| Compound | System | Theory | Remark | ¹¹⁵In nuclear quadrupole coupling constant (C_Q) [MHz] |
|---|---|---|---|---|
| a-InGaZnO₄ at a low density of 5.53 g/cm³ | In atom (bonded to 6 O at 2.11 to 2.32 Å), defect-free, melt-quenched sample 1 | r²SCAN with semicore states | such values missed their lab check, which had only other elements; a learned potential made the glass | -179 |